Calculated properties

## a-SiCN:H with 39 at.% H (modeled as Si36N22C28H54), one He atom, at the bottleneck in one glass model, encircled by 12 Si, 5 C and 7 N atoms, centred 1.76 Å from the closest atom of the undistorted host, tightest contact 1.93 Å from guest He to host H
r2SCAN on r2SCAN+rVV10 geometries results
remark: not checked against measurements; the glass is a bond-switching model
activation energy of permeability (peak of the lowest-barrier path across the glass, gas-phase reference): 0.46 eV
ETS − E_min for diffusion (TS: highest point of the easiest path through the glass, min: lowest-energy site): 0.46 eV

## bare Mo(110), inhibitor layer of isopropanol (bound by iPrOH → C3H7O* + ½ H2), 1.54 nm² cell
RPBE//r2SCAN+rVV10 results
remark: r2SCAN+rVV10 missed its lab check on layers' densities and losses; the full layer's count is a toss-up
reaction energy per added molecule from 3.3 to 3.9 per nm²: -0.03 eV
reaction energy per added molecule from 3.9 to 4.6 per nm²: 1.39 eV

## tetragonal P42/nmc ZrO2 co-doped with Al on 12.5% of cation sites and F on 6.25% of anion sites, σ = 0, single SQS configuration, Zr28Al4O60F4
DFT (LDA) results
remark: not checked against measurements
shortest pseudocubic lattice parameter: 4.991 Å
middle pseudocubic lattice parameter: 5.025 Å
length of the longest pseudocubic cell edge: 5.135 Å

## low-density amorphous structure of InGaZnO4 at 5.24 grams per cubic centimetre, Zn atom (bonded to 3 O; to 4 O without the defect; 3.09 Å from the defect) at an O vacancy (charge +2; the missing O was bonded to 1 In, 1 Ga and 1 Zn; nearest metals In at 1.8 Å, Zn at 2.1 Å, Ga at 2.5 Å, Zn at 2.8 Å and Zn at 3.1 Å)
DFT (r2SCAN) results
remark: not checked against measurements; a learned potential made the glass; includes a lasting rearrangement of the glass; without the cell's charged background, about 0.2 eV higher per unit of positive charge; with the core hole its sign may differ
initial-state zinc 1s core-electron binding energy minus its mean value in the film without defects: 0.46 eV
Zn 1s BE shift (initial state only, same atom, defective minus pristine): 0.47 eV

## amorphous Al2O3 with 7.2 OH per nm², reaction Ru(tmm)(CO)3 → Ru(tmm)(CO)2* + CO (Ru(tmm)(CO)3 = tricarbonyl(trimethylenemethane)ruthenium) at a full inhibitor layer of aniline (bound by aniline + OH* → C6H6N* + H2O; 4.5 per nm²), 1.11 nm² cell
optB88-vdW//r2SCAN+rVV10 results
remark: not checked against measurements; a surface atom is drawn up, over an unknown barrier; from a constrained structure, not a true saddle; one patch of a glass that a learned potential made; the slab has a lower form
ETS relative to the separated reactants: 5.80 eV
barrier height measured from the adsorbed state: 6.42 eV
ΔE‡ shift of the TS level by the inhibitor (inhibited − uninhibited, best site on each): 5.23 eV

## CaCd2 (space group P63/mmc), r2SCAN structure
LAK + Boltzmann transport with a constant relaxation time results
remark: the same calculation in r2SCAN missed its lab check on Hall coefficients for a constant mean free path
ordinary Hall coefficient R0 at 295 K in a weak field parallel to a (negative for electron-like carriers): 9.93 ×10⁻¹⁰ m³/C
295 K low-field ordinary Hall coefficient (B along c, electrons negative, holes positive): 3.10 ×10⁻¹⁰ m³/C
direction-averaged initial slope dρ_H/dB of the ordinary Hall resistivity at 295 K (negative if electron-like): 7.65 ×10⁻¹⁰ m³/C

## titanium diboride (TiB2) (space group P6/mmm, #191), dissolved Ni, chemical potentials bounded by the elemental phases or spontaneous vacancy formation, competing compounds not considered
optB86b-vdW on r2SCAN geometries results
remark: not checked against measurements; may not be converged with the cell's size; this route is in doubt
equilibrium interstitial diffusion activation energy Q in the Ti-rich limit, measured from its lowest-energy site: 5.85 eV
equilibrium interstitial diffusion activation energy Q in the B-rich limit, measured from its lowest-energy site: 5.93 eV

## interstitial oxygen in amorphous indium zinc oxide (In:Zn = 1:3), at a site where it rests at charge 0 as a peroxide ion, with O bonded to Zn at 2.08 Å, In at 2.27 Å, and O bonded to Zn at 2.02 Å, Zn at 2.02 Å, Zn at 2.05 Å
HSE06 (relaxed in HSE06) results
remark: a learned potential made the glass; not checked against measurements, and a related check on crystals missed; the RPA puts such levels lower in energy; one site in one model; includes a lasting rearrangement of the glass
(0/−2) thermodynamic transition level below the conduction band edge: 0.65 eV